Relaxed structures from a DFT study of these cases:
- cleavage on the (211) plane of ScN (Fm-3m)
- the (211) surface of ScN (Fm-3m)

They can include metastable forms, forms that only their symmetry keeps from distorting, and reference structures, such as a clean host or a free molecule. Many lattices were held, and may come from another functional. Learned potentials proposed many of the starting structures, and made any amorphous part.

A slab (17 N and 17 Sc atoms), relaxed in r2SCAN with the first 10 atoms held:
34
Lattice="3.1801 0 0 0 7.7895 0 0 0 27.2" pbc="T T F"
N 1.59 1.298 11.758
Sc 1.59 5.193 11.758
Sc 0 2.597 12.676
N 0 6.491 12.676
Sc 1.59 0 13.594
N 1.59 3.895 13.594
N 0 1.298 14.512
Sc 0 5.193 14.512
Sc 1.59 2.597 15.43
N 1.59 6.491 15.43
N 1.59 1.459 6.522
Sc 1.59 5.301 6.479
N 0 6.337 7.122
Sc 0 2.473 7.191
Sc 1.59 0.088 7.95
N 1.59 4.006 8.03
N 0 1.286 9.011
Sc 0 5.198 9.057
Sc 1.59 2.567 9.939
N 1.59 6.477 9.947
N 0 3.872 10.824
Sc 0 7.775 10.812
Sc 0 0.015 16.376
N 0 3.918 16.364
N 1.59 1.312 17.241
Sc 1.59 5.223 17.249
Sc 0 2.592 18.131
N 0 6.504 18.177
N 1.59 3.784 19.158
Sc 1.59 7.701 19.238
Sc 0 5.317 19.997
N 0 1.452 20.066
Sc 1.59 2.489 20.709
N 1.59 6.33 20.666

A slab (17 N and 17 Sc atoms), relaxed in r2SCAN with the first 8 atoms held:
34
Lattice="3.1801 0 0 0 7.7895 0 0 0 28.1" pbc="T T F"
Sc 0 2.597 12.676
N 0 6.491 12.676
Sc 1.59 0 13.594
N 1.59 3.895 13.594
N 0 1.298 14.512
Sc 0 5.193 14.512
Sc 1.59 2.597 15.43
N 1.59 6.491 15.43
Sc 1.59 5.316 6.37
Sc 0 2.698 7.245
N 0 6.429 7.157
N 1.59 3.91 8.017
Sc 1.59 7.716 8.151
N 0 1.315 8.827
Sc 0 5.191 9.071
Sc 1.59 2.594 9.944
N 1.59 6.512 9.886
N 0 3.883 10.803
Sc 0 7.771 10.892
N 1.59 1.297 11.683
Sc 1.59 5.175 11.817
N 0 3.9 16.295
Sc 0 7.777 16.389
N 1.59 1.298 17.191
Sc 1.59 5.173 17.335
N 0 6.478 18.132
Sc 0 2.568 18.173
N 1.59 3.792 19.063
Sc 1.59 7.697 19.171
N 0 1.283 19.899
Sc 0 5.046 20.223
N 1.59 6.289 20.63
Sc 1.59 2.394 20.899
N 0 3.443 21.648

A slab (17 N and 17 Sc atoms), relaxed in r2SCAN with the first 8 atoms held:
34
Lattice="3.1801 0 0 0 7.7895 0 0 0 28.1" pbc="T T F"
Sc 0 2.597 12.676
N 0 6.491 12.676
Sc 1.59 0 13.594
N 1.59 3.895 13.594
N 0 1.298 14.512
Sc 0 5.193 14.512
Sc 1.59 2.597 15.43
N 1.59 6.491 15.43
Sc 1.59 5.311 6.379
Sc 0 2.687 7.249
N 0 6.426 7.163
N 1.59 3.905 8.021
Sc 1.59 7.72 8.15
N 0 1.311 8.849
Sc 0 5.191 9.074
Sc 1.59 2.593 9.946
N 1.59 6.509 9.894
N 0 3.882 10.812
Sc 0 7.777 10.885
N 1.59 1.297 11.703
Sc 1.59 5.18 11.805
N 0 3.929 16.305
Sc 0 0.021 16.368
N 1.59 1.296 17.207
Sc 1.59 5.125 17.282
Sc 0 2.653 18.215
N 0 6.576 18.159
N 1.59 3.831 18.942
Sc 1.59 0.148 19.122
N 0 6.41 19.546
N 0 1.386 19.99
Sc 1.59 5.156 20.558
Sc 1.59 2.563 20.91
N 0 3.997 21.379

A slab (17 N and 17 Sc atoms, net moment 4.5 μB), relaxed in r2SCAN with the first 8 atoms held:
34
Lattice="3.1801 0 0 0 7.7895 0 0 0 28.1" pbc="T T F"
Sc 0 2.597 12.676
N 0 6.491 12.676
Sc 1.59 0 13.594
N 1.59 3.895 13.594
N 0 1.298 14.512
Sc 0 5.193 14.512
Sc 1.59 2.597 15.43
N 1.59 6.491 15.43
Sc 1.59 5.324 6.385
Sc 0 2.642 7.245
N 0 6.438 7.159
N 1.59 3.91 7.973
Sc 1.59 7.744 8.131
N 0 1.316 8.873
Sc 0 5.199 9.074
N 1.59 6.508 9.879
Sc 1.59 2.582 9.951
N 0 3.889 10.787
Sc 0 7.772 10.884
N 1.59 1.303 11.68
Sc 1.59 5.178 11.822
N 0 3.9 16.281
Sc 0 7.776 16.395
N 1.59 1.298 17.19
Sc 1.59 5.187 17.329
N 0 6.473 18.147
Sc 0 2.58 18.17
N 1.59 3.832 19.074
Sc 1.59 7.769 19.167
N 0 1.325 19.894
Sc 0 5.081 20.192
N 1.59 6.338 20.672
Sc 1.59 2.458 20.884
N 0 3.514 21.675

A slab (17 N and 17 Sc atoms, net moment 2.8 μB), relaxed in r2SCAN with the first 8 atoms held:
34
Lattice="3.1801 0 0 0 7.7895 0 0 0 28.1" pbc="T T F"
Sc 0 2.597 12.676
N 0 6.491 12.676
Sc 1.59 0 13.594
N 1.59 3.895 13.594
N 0 1.298 14.512
Sc 0 5.193 14.512
Sc 1.59 2.597 15.43
N 1.59 6.491 15.43
Sc 1.59 5.318 6.395
N 0 6.436 7.163
Sc 0 2.637 7.257
N 1.59 3.901 7.984
Sc 1.59 7.742 8.135
N 0 1.31 8.893
Sc 0 5.197 9.075
N 1.59 6.5 9.89
Sc 1.59 2.583 9.955
N 0 3.886 10.804
Sc 0 7.779 10.875
N 1.59 1.299 11.708
Sc 1.59 5.184 11.803
N 0 3.928 16.307
Sc 0 0.022 16.359
N 1.59 1.29 17.212
Sc 1.59 5.122 17.28
Sc 0 2.659 18.215
N 0 6.564 18.168
N 1.59 3.834 18.94
Sc 1.59 0.159 19.116
N 0 6.395 19.543
N 0 1.376 19.984
Sc 1.59 5.15 20.566
Sc 1.59 2.561 20.917
N 0 3.991 21.382

A slab (17 N and 17 Sc atoms), relaxed in r2SCAN with the first 10 atoms held:
34
Lattice="3.1801 0 0 0 7.7895 0 0 0 27.2" pbc="T T F"
N 1.59 1.299 11.758
Sc 1.59 5.194 11.758
Sc 3.18 2.597 12.676
N 3.18 6.492 12.676
Sc 1.59 0.001 13.594
N 1.59 3.895 13.594
N 3.18 1.299 14.512
Sc 3.18 5.194 14.512
Sc 1.59 2.597 15.43
N 1.59 6.492 15.43
Sc 1.598 7.228 5.794
N 1.592 1.31 6.383
N 0.007 6.674 7.002
Sc 0.001 2.479 7.175
N 1.592 3.831 8.113
Sc 1.589 0.092 8.312
Sc 0.002 5.158 8.762
N 0 1.315 9.047
Sc 1.591 2.679 9.947
N 1.59 6.507 9.902
N 0 3.906 10.85
Sc 3.179 7.775 10.885
Sc 0 0.016 16.303
N 3.179 3.885 16.338
Sc 1.588 5.112 17.241
N 1.589 1.284 17.286
N 3.179 6.476 18.141
Sc 3.177 2.633 18.426
Sc 1.59 7.698 18.876
N 1.587 3.96 19.075
Sc 3.178 5.312 20.013
N 3.172 1.117 20.186
N 1.587 6.481 20.805
Sc 1.581 0.563 21.394

A slab (34 N and 34 Sc atoms), relaxed in r2SCAN with the first 20 atoms held:
68
Lattice="6.3601 0 0 0 7.7895 0 0 0 27.2" pbc="T T F"
N 1.59 1.299 11.758
N 4.77 1.299 11.758
Sc 1.59 5.194 11.758
Sc 4.77 5.194 11.758
Sc 0 2.597 12.676
Sc 3.18 2.597 12.676
N 0 6.492 12.676
N 3.18 6.492 12.676
Sc 1.59 0.001 13.594
Sc 4.77 0.001 13.594
N 1.59 3.895 13.594
N 4.77 3.895 13.594
N 0 1.299 14.512
N 3.18 1.299 14.512
Sc 0 5.194 14.512
Sc 3.18 5.194 14.512
Sc 1.59 2.597 15.43
Sc 4.77 2.597 15.43
N 1.59 6.492 15.43
N 4.77 6.492 15.43
Sc 1.59 7.228 5.795
Sc 4.77 7.228 5.795
N 1.59 1.31 6.383
N 4.77 1.31 6.383
N 0 6.675 7.002
N 3.18 6.675 7.002
Sc 0 2.479 7.175
Sc 3.18 2.479 7.175
N 1.59 3.831 8.112
N 4.77 3.831 8.112
Sc 1.59 0.093 8.312
Sc 4.77 0.093 8.312
Sc 0 5.158 8.762
Sc 3.18 5.158 8.762
N 0 1.315 9.047
N 3.18 1.315 9.047
Sc 1.59 2.679 9.947
Sc 4.77 2.679 9.947
N 1.59 6.507 9.902
N 4.77 6.507 9.902
N 0 3.906 10.85
N 3.18 3.906 10.85
Sc 0 7.775 10.885
Sc 3.18 7.775 10.885
Sc 0 0.016 16.303
Sc 3.18 0.016 16.303
N 0 3.885 16.338
N 3.18 3.885 16.338
Sc 1.59 5.111 17.241
Sc 4.77 5.111 17.241
N 1.59 1.284 17.286
N 4.77 1.284 17.286
N 0 6.476 18.141
N 3.18 6.476 18.141
Sc 0 2.632 18.426
Sc 3.18 2.632 18.426
Sc 1.59 7.697 18.876
Sc 4.77 7.697 18.876
N 1.59 3.959 19.076
N 4.77 3.959 19.076
Sc 0 5.312 20.013
Sc 3.18 5.312 20.013
N 0 1.116 20.186
N 3.18 1.116 20.186
N 1.59 6.481 20.805
N 4.77 6.481 20.805
Sc 1.59 0.562 21.393
Sc 4.77 0.562 21.393

A slab (34 N and 34 Sc atoms), relaxed in r2SCAN with the first 20 atoms held:
68
Lattice="3.1801 0 0 0 15.579 0 0 0 27.2" pbc="T T F"
N 1.59 1.299 11.758
Sc 1.59 5.194 11.758
N 1.59 9.088 11.758
Sc 1.59 12.983 11.758
Sc 0 2.597 12.676
N 0 6.492 12.676
Sc 0 10.387 12.676
N 0 14.281 12.676
Sc 1.59 0.001 13.594
N 1.59 3.895 13.594
Sc 1.59 7.79 13.594
N 1.59 11.685 13.594
N 0 1.299 14.512
Sc 0 5.194 14.512
N 0 9.088 14.512
Sc 0 12.983 14.512
Sc 1.59 2.597 15.43
N 1.59 6.492 15.43
Sc 1.59 10.387 15.43
N 1.59 14.281 15.43
Sc 1.59 7.227 5.794
Sc 1.59 15.017 5.794
N 1.59 1.309 6.382
N 1.59 9.098 6.382
N 0 6.675 7.001
N 0 14.465 7.001
Sc 0 2.477 7.175
Sc 0 10.266 7.175
N 1.59 3.83 8.111
N 1.59 11.62 8.111
Sc 1.59 0.092 8.313
Sc 1.59 7.882 8.313
Sc 0 5.157 8.762
Sc 0 12.947 8.762
N 0 1.314 9.046
N 0 9.104 9.046
Sc 1.59 2.679 9.948
N 1.59 6.506 9.902
Sc 1.59 10.468 9.948
N 1.59 14.296 9.902
N 0 3.906 10.849
N 0 11.695 10.849
Sc 0 7.774 10.885
Sc 0 15.564 10.885
Sc 0 0.016 16.303
N 0 3.885 16.339
Sc 0 7.806 16.303
N 0 11.674 16.339
Sc 1.59 5.112 17.24
Sc 1.59 12.901 17.24
N 1.59 1.284 17.286
N 1.59 9.074 17.286
N 0 6.476 18.142
N 0 14.266 18.142
Sc 0 2.634 18.426
Sc 0 10.423 18.426
Sc 1.59 7.698 18.875
Sc 1.59 15.488 18.875
N 1.59 3.96 19.077
N 1.59 11.75 19.077
Sc 0 5.314 20.013
Sc 0 13.103 20.013
N 0 1.115 20.187
N 0 8.905 20.187
N 1.59 6.482 20.806
N 1.59 14.271 20.806
Sc 1.59 0.563 21.394
Sc 1.59 8.353 21.394

A slab (34 N and 34 Sc atoms), relaxed in r2SCAN with the first 20 atoms held:
68
Lattice="3.1801 0 0 0 15.579 0 0 0 27.2" pbc="T T F"
N 1.59 1.298 11.758
Sc 1.59 5.193 11.758
N 1.59 9.088 11.758
Sc 1.59 12.983 11.758
Sc 0 2.597 12.676
N 0 6.491 12.676
Sc 0 10.386 12.676
N 0 14.281 12.676
Sc 1.59 0 13.594
N 1.59 3.895 13.594
Sc 1.59 7.79 13.594
N 1.59 11.684 13.594
N 0 1.298 14.512
Sc 0 5.193 14.512
N 0 9.088 14.512
Sc 0 12.983 14.512
Sc 1.59 2.597 15.43
N 1.59 6.491 15.43
Sc 1.59 10.386 15.43
N 1.59 14.281 15.43
Sc 0 0.038 5.682
Sc 0 7.827 5.682
N 1.59 1.233 6.207
N 1.59 9.023 6.207
Sc 0 2.605 7.299
N 0 6.713 7.25
Sc 0 10.395 7.299
N 0 14.502 7.25
N 1.59 3.79 8.091
N 1.59 11.58 8.091
Sc 1.59 7.773 8.195
Sc 1.59 15.563 8.195
Sc 0 5.208 8.853
Sc 0 12.997 8.853
N 0 1.363 9.031
N 0 9.153 9.031
N 1.59 6.484 9.907
N 1.59 14.273 9.907
Sc 1.59 2.633 9.959
Sc 1.59 10.423 9.959
N 0 3.915 10.86
Sc 0 7.783 10.865
N 0 11.705 10.86
Sc 0 15.573 10.865
Sc 0 0.006 16.323
N 0 3.874 16.329
Sc 0 7.796 16.323
N 0 11.664 16.329
Sc 1.59 5.156 17.229
Sc 1.59 12.946 17.229
N 1.59 1.306 17.281
N 1.59 9.095 17.281
N 0 6.426 18.157
N 0 14.216 18.157
Sc 0 2.582 18.335
Sc 0 10.372 18.335
Sc 1.59 0.016 18.993
Sc 1.59 7.806 18.993
N 1.59 3.999 19.097
N 1.59 11.789 19.097
N 0 1.077 19.938
Sc 0 5.185 19.889
N 0 8.866 19.938
Sc 0 12.974 19.889
N 1.59 6.556 20.981
N 1.59 14.346 20.981
Sc 0 7.752 21.507
Sc 0 15.541 21.507

A slab (34 N and 34 Sc atoms), relaxed in r2SCAN with the first 16 atoms held:
68
Lattice="6.3601 0 0 0 7.7895 0 0 0 28.1" pbc="T T F"
Sc 0 2.597 12.676
Sc 3.18 2.597 12.676
N 0 6.492 12.676
N 3.18 6.492 12.676
Sc 1.59 0 13.594
Sc 4.77 0 13.594
N 1.59 3.895 13.594
N 4.77 3.895 13.594
N 0 1.299 14.512
N 3.18 1.299 14.512
Sc 0 5.193 14.512
Sc 3.18 5.193 14.512
Sc 1.59 2.597 15.43
Sc 4.77 2.597 15.43
N 1.59 6.492 15.43
N 4.77 6.492 15.43
N 4.77 1.595 6.414
Sc 1.589 5.549 6.388
Sc 3.332 2.64 7.306
Sc 6.206 2.64 7.305
N 0.155 6.547 7.276
N 3.023 6.547 7.277
N 1.589 3.928 7.745
Sc 4.769 7.746 7.684
N 4.769 3.831 8.219
Sc 1.589 7.75 8.255
N 0.035 1.35 8.987
N 3.145 1.35 8.986
Sc 3.244 5.238 8.954
Sc 6.296 5.238 8.955
N 4.77 6.459 9.912
Sc 1.59 2.577 9.958
Sc 4.77 2.578 9.967
N 1.589 6.492 9.95
N 0.017 3.892 10.845
N 3.162 3.892 10.847
Sc 3.207 7.776 10.835
Sc 6.333 7.776 10.835
N 1.59 1.302 11.742
Sc 1.59 5.184 11.735
N 4.769 1.276 11.752
Sc 4.77 5.189 11.752
Sc 0 0.009 16.371
Sc 3.18 0.005 16.354
N 0 3.892 16.364
N 3.181 3.918 16.354
N 1.572 1.302 17.261
N 4.788 1.302 17.259
Sc 1.617 5.208 17.271
Sc 4.743 5.208 17.271
Sc 0 2.617 18.148
Sc 3.18 2.616 18.139
N 0.001 6.492 18.156
N 3.18 6.524 18.194
N 1.555 3.843 19.119
N 4.805 3.844 19.12
Sc 1.655 7.745 19.151
Sc 4.706 7.746 19.152
N 3.181 1.363 19.887
Sc 0.001 5.234 19.851
N 0.001 1.266 20.361
Sc 3.181 5.238 20.422
Sc 1.744 2.553 20.801
Sc 4.618 2.554 20.8
N 1.435 6.436 20.829
N 4.927 6.436 20.829
N 3.181 3.599 21.692
Sc 0.001 7.434 21.718
